DFT results

We ran LAK on r2SCAN geometries on cubic BN (F-43m) with Ge on 1.56% of the N sites (1.3×10²¹ cm⁻³) (periodic array of neutral dopants, at the undoped r2SCAN lattice, site symmetry 3m, no spin-orbit coupling) (remark: not checked against measurements; another form is close in energy, and other methods may prefer it) and found that its majority-spin energy shift due to doping of the lowest-lying state of the split conduction band bottom is -0.094 eV, its spectral weight (lowest level of the split CB edge, majority spin) is 32 %, its doping-induced conduction band edge shift ΔE_c for the second split level from the bottom (majority spin) is 0.029 eV and its w_2 of the split conduction band minimum (majority spin) is 66 %. We ran HSE06 on r2SCAN geometries on MgZnO2:Mo (space group Pmc2₁) with Mo substituting 12.5% of Mg, [Mo_Mg] = 2.6×10²¹ cm⁻³ (ordered alloy, periodic array of neutral dopants, at the undoped r2SCAN lattice, site symmetry 1, no spin-orbit coupling) (remark: not checked against measurements; the host is distorted throughout the cell; another form is close in energy, and other methods may prefer it; the conduction band edge is ill-defined) and found that its doping-induced shift of the lowest level of the split conduction band edge (minority spin) is -1.451 eV, its spectral weight of the lowest component of the split conduction band minimum in the minority-spin channel is 45 %, its energy shift on doping of the second-lowest component of the split conduction band minimum in the minority-spin channel is 0.881 eV and its host CBM character of the second-lowest CBM-derived minority-spin level is 44 %. We ran r²SCAN on cubic BN (F-43m) with a 1.56% C fraction on the B sublattice (1.3×10²¹ cm⁻³) (non-SOC calculation, ordered array of charge-neutral dopants, undoped r2SCAN cell parameters, dopant point group 3m) (remark: not checked against measurements) and found that its majority-spin energy shift due to doping of the lowest-lying state of the split conduction band bottom is 0.012 eV, its spectral weight (lowest level of the split CB edge, majority spin) is 66 %, its doping-induced conduction band edge shift ΔE_c for the second split level from the bottom (majority spin) is 0.231 eV and its w_2 of the split conduction band minimum (majority spin) is 27 %. We ran TASK on r2SCAN geometries on BAs (F-43m) at 3.12% Si occupancy of the B site (1.1×10²¹ Si atoms per cm³) (neutral dopants on a regular lattice, r2SCAN cell of the dopant-free crystal, SOC off) (remark: not checked against measurements) and found that its ΔE of the lowest split CBM level (doped minus undoped) is -0.136 eV, its spectral weight of the lowest level formed by splitting of the conduction band edge E_c is 82 %, its conduction band edge shift ΔE_c on doping (second-lowest split level) is -0.071 eV and its fraction of conduction-band-edge spectral weight in the second lowest of the split levels is 17 %. When cubic SrTiO3 (Pm-3m) with Zr on 12.5% of the Ti sites (2.1×10²¹ cm⁻³) (periodic array of neutral dopants, at the undoped r2SCAN lattice, no spin-orbit coupling) is calculated with LAK on r2SCAN geometries (remark: not checked against measurements; forms that distort the whole host were lower), the ΔE of the lowest split CBM level (doped minus undoped) is 0.052 eV, the spectral weight of the lowest level formed by splitting of the conduction band edge E_c is 73 %, the conduction band edge shift ΔE_c on doping (second-lowest split level) is 0.432 eV and the fraction of conduction-band-edge spectral weight in the second lowest of the split levels is 25 %. We ran r²SCAN on In-substituted ZnTe (F-43m, 1.56% In occupancy on the Zn site, 2.8×10²⁰ cm⁻³) (without spin-orbit coupling, r2SCAN+rVV10 cell size and shape kept as before doping, periodically spaced neutral dopants) (remark: not checked against measurements; its carriers are neither clearly free nor bound; the conduction band edge is ill-defined) and found that its doping-induced shift of the lowest level of the split conduction band edge (minority spin) is -0.087 eV, its spectral weight of the lowest component of the split conduction band minimum in the minority-spin channel is 63 %, its energy shift on doping of the second-lowest component of the split conduction band minimum in the minority-spin channel is 0.092 eV and its host CBM character of the second-lowest CBM-derived minority-spin level is 36 %. We ran HSE06 on r2SCAN geometries on cubic SiC (3C, F-43m) with 6.25% of the silicon atoms replaced by oxygen (3.0×10²¹ cm⁻³) (periodic dopants (q = 0, site sym. mm2), undoped r2SCAN cell, w/o SOC) (remark: not checked against measurements) and found that its doping-induced shift of the lowest level of the split conduction band edge (minority spin) is 0.370 eV, its spectral weight of the lowest component of the split conduction band minimum in the minority-spin channel is 30 %, its energy shift on doping of the second-lowest component of the split conduction band minimum in the minority-spin channel is 0.430 eV and its host CBM character of the second-lowest CBM-derived minority-spin level is 55 %. We ran HSE06 on r2SCAN geometries on bulk ZnO (P63mc) in which cerium occupies 2.78% of the zinc positions (impurity density 1.2×10²¹ cm⁻³) (dopants neutral and periodically arranged, cell fixed at undoped r2SCAN, Wyckoff site symmetry m, no SOC) (remark: not checked against measurements; another form is close in energy, and other methods may prefer it) and found that its majority-spin energy shift due to doping of the lowest-lying state of the split conduction band bottom is -0.704 eV, its spectral weight (lowest level of the split CB edge, majority spin) is 15 %, its doping-induced conduction band edge shift ΔE_c for the second split level from the bottom (majority spin) is 0.073 eV and its w_2 of the split conduction band minimum (majority spin) is 79 %. We ran TASK on r2SCAN geometries on Ga-substituted ZnSe (F-43m, 1.56% Ga occupancy on the Zn site, 3.4×10²⁰ cm⁻³) (neutral dopants on a regular lattice, r2SCAN cell of the dopant-free crystal, SOC off) (remark: not checked against measurements; its carriers are neither clearly free nor bound; the conduction band edge is ill-defined) and found that its majority-spin energy shift due to doping of the lowest-lying state of the split conduction band bottom is -0.295 eV, its spectral weight (lowest level of the split CB edge, majority spin) is 53 %, its doping-induced conduction band edge shift ΔE_c for the second split level from the bottom (majority spin) is 0.219 eV and its w_2 of the split conduction band minimum (majority spin) is 46 %. We ran r²SCAN on Zn2SnO4 (P4122) with W on 25% of the Sn sites (3.1×10²¹ cm⁻³) (periodic array of neutral dopants, at the undoped r2SCAN lattice, no spin-orbit coupling) (remark: not checked against measurements; dopant states pin the Fermi level, so the carrier count is an estimate) and found that its majority-spin energy shift due to doping of the lowest-lying state of the split conduction band bottom is 0.145 eV, its spectral weight (lowest level of the split CB edge, majority spin) is 75 %, its doping-induced conduction band edge shift ΔE_c for the second split level from the bottom (majority spin) is 0.444 eV and its w_2 of the split conduction band minimum (majority spin) is 18 %. We ran LAK on r2SCAN geometries on lead-doped P6₃mc GaN with 1.39% substitution on the gallium sublattice (6.1×10²⁰ dopant atoms/cm³) (neutral dopants on a regular lattice, r2SCAN cell of the dopant-free crystal, SOC off) (remark: not checked against measurements; the conduction band edge is ill-defined) and found that its majority-spin energy shift due to doping of the lowest-lying state of the split conduction band bottom is -0.870 eV, its spectral weight (lowest level of the split CB edge, majority spin) is 29 %, its doping-induced conduction band edge shift ΔE_c for the second split level from the bottom (majority spin) is 0.238 eV and its w_2 of the split conduction band minimum (majority spin) is 70 %. When 4H-SiC (P63mc) with a substitutional Se concentration of 3.0×10²¹/cm³ (6.25% of C lattice sites) (charge-neutral periodic doping, hexagonal site bonded to 4 silicon atoms, cell fixed to the undoped r2SCAN lattice, dopant site symmetry 3m, no spin-orbit interaction) is calculated with LAK on r2SCAN geometries (remark: not checked against measurements; the structure may be peculiar to so small a cell; another form is close in energy, and other methods may prefer it; the conduction band edge is ill-defined), the ΔE of the lowest split CBM level (doped minus undoped) is -2.885 eV, the spectral weight of the lowest level formed by splitting of the conduction band edge E_c is 11 %, the conduction band edge shift ΔE_c on doping (second-lowest split level) is -0.400 eV, the fraction of conduction-band-edge spectral weight in the second lowest of the split levels is 16 %, the ΔE on doping (3rd-lowest sublevel of the split CB edge) is -0.105 eV and the spectral weight of the third-lowest level into which the conduction band edge splits is 39 %.